* amorphous SiO2 with 4.1 OH per nm², H2 adsorbed on a full inhibitor layer of HCOOH (bound by HCOOH + OH* → CHO2* + H2O; 4.1 per nm²), 1.45 nm² cell, gas at 10 Pa: transition-state theory on HSE06-D3(BJ)//r2SCAN+rVV10 (remark: r2SCAN+rVV10 missed its lab check on layers' densities and losses; one patch of a glass that a learned potential made; the slab has a lower form) log10 of the equilibrium fractional coverage by the intact molecule at 250 °C, ignoring reactions -7.3
* a free-standing (101) film of 8 cation layers cut from polar orthorhombic (Pca21) Hf0.5Zr0.5O2, polar axis c, Hf and Zr in alternate planes, at +3% biaxial strain, with 1 × (OH⁻ added on the positive face and H⁺ added on the negative face) per 39 Å² cell: r2SCAN+rVV10 (remark: not checked against measurements) bulk stress σxx at the same strain (x along the 5.19 Å in-plane cell edge, tension positive) 11.35 GPa, σ22 for bulk material strained to match the film (axis 2 in-plane and perpendicular to the 5.19 Å cell edge, tension positive) 6.68 GPa, abs(σxy) of the bulk at equal strain (x ∥ 5.19 Å cell edge, xy = film plane) 0.04 GPa
* gas-phase dipolar dissociation e⁻ + Mo(C2H4)(CO)3 → Mo(C2H4)(CO)2⁻ + CO⁺ + e⁻: ωB97M-V//ωB97X-D3(BJ) (remark: not checked against measurements) thermochemical threshold at 0 K 14.99 eV
* Cd diffusion along the Σ9 (221)[1-10] symmetric tilt grain boundary in fcc Cu: r2SCAN (remark: this method missed its lab check) activation energy for migration of the Cd–vacancy pair on Cu sites along [1-10] 0.80 eV, activation energy for migration of the Cd–vacancy pair on Cu sites along [11-4] 1.30 eV, diffusion barrier of the Cd interstitial or interstitialcy along [1-10] 0.53 eV
* the gas-phase dissociative ionization e⁻ + MoH4 → MoH3 + H⁺ + 2 e⁻: CCSD(T)//ωB97X-D3(BJ) (remark: not checked against measurements) thermochemical threshold at 0 K 16.05 eV
* hydroxylated monoclinic HfO2(-111) slab carrying 2.3 bridging and 2.3 terminal OH groups per square nanometer, band of the antisymmetric Mo-O stretch of O bonded to Hf and Mo (mixed with the bend of OH bonded to two Hf; 3 modes per cell) at the reacting site after the step O-H* + MoO2Cl2 → O-MoO2Cl* + HCl, computational cell 1.3 nm² in area: r2SCAN+rVV10 (remark: such values missed their lab check in r2SCAN+rVV10; the product may have lower forms) lowest harmonic frequency in the band 804 cm-1, harmonic frequency ω of the band's highest-frequency mode 833 cm-1, harmonic frequency (E ⊥ surface) 824 cm-1
* Al-terminated θ-CuAl2(001) with one Cu atom 1.0 Å below the surface replaced by P, P moves off-site on relaxation: RPBE on rescaled rev-vdW-DF2 geometries (remark: the same calculation in rev-vdW-DF2 missed its lab check on pure metals) P-on-Cu defect formation energy E_f (chemical potentials: gas-phase PH3 − 3/2 H2 for P, elemental solid for Cu) -0.20 eV, segregation energy E_seg with respect to the same type of site at a depth of 3.5 Å (negative if this site is favoured) -1.45 eV
* Si0.5Ge0.5(100)-(2×1), with one H on each dimer atom, then modified (added HF: 0.8 per nm²), recoil ejection of GeH2 from the surface, kick along the outward normal to the group GeH2 as a whole, which has 1 Ge-Si and 1 Ge-Ge bonds to the surface and whose Ge lies 1.38 Å below the highest atom, 1.22 nm² cell at 0 K: PBEsol on r2SCAN geometries (remark: not checked against measurements) ΔE for removal of neutral GeH2 to infinity (all atoms frozen) 4.35 eV
* HBr attack on a GaCl2(H2O)-NH2 cluster representing GaN with Ga–N bond rupture in aqueous medium, with 3 extra waters treated explicitly, 1 mol L⁻¹ preassembled etchant, metal first coordinates the incoming group: r2SCAN-D4/SMD//B3LYP-D4 (remark: this method missed its lab check; includes the metal's uptake of water; the metal may hold too few waters) Gibbs energy change ΔG for forming the prereaction complex from the separated reactants at 25 °C -4.3 kJ mol⁻¹, G_rel of the 1st TS (forming Ga–Br bond, 25 °C, zero at separated reactants) 24.8 kJ mol⁻¹, ΔG of the intermediate vs. separated reactants (bond intact, new ligand other than H2O on the metal, 25 °C) -1.6 kJ mol⁻¹, ΔG_TS2 (Ga-N breaking + H transfer, T = 25 °C, relative to the free reactants) 43.7 kJ mol⁻¹, ΔGPC relative to isolated reactants (T = 25 °C) -22.0 kJ mol⁻¹
* hydroxylated monoclinic ZrO2(-111), with 4.5 bridging OH per nm², band of the bend of OH bonded to two Zr (the lower in wavenumber of 2 such; 2 modes per cell) at the reacting site after the step O-H* + HfCl4 → O-HfCl3* + HCl, 1.3 nm² cell: r2SCAN+rVV10 (remark: such values missed their lab check in r2SCAN+rVV10; the product may have lower forms) mean harmonic wavenumber weighted by IR intensity 718 cm-1, harmonic frequency ω of the deuterated analog (D for H) 530 cm-1
* bare tungsten(110), reaction Mo(NtBu)2(NMe2)2 → Mo(NtBu)(NMe2)2* + NtBu* (Mo(NtBu)2(NMe2)2 = bis(tert-butylimido)bis(dimethylamido)molybdenum) at a full inhibitor layer of butanal (bound by butanal → C4H7O* + ½ H2; 4.0 per nm²), less one molecule per cell,, 1.48 nm² of surface per supercell: r2SCAN+rVV10 (remark: not checked against measurements; an unconfirmed saddle; its electronic state is in doubt) transition-state energy relative to the separated reactants 1.11 eV, activation energy Ea referenced to the adsorbed state 2.20 eV, ΔE‡ shift of the TS level by the inhibitor (inhibited − uninhibited, best site on each) 6.29 eV
* bixbyite In2O3 (Ia-3), Mg on In's site next to a vacancy of O, charge +1, on the In site with 6 O at 2.13 to 2.23 Å, atom: O with 1 Mg at 2.10 Å and 3 In at 2.11 to 2.27 Å, 2.1 Å from the defect: PBEsol ΔSCF on r2SCAN geometries (remark: such values missed their lab check) EB(O 1s) − EB(O 1s, perfect crystal) 0.34 eV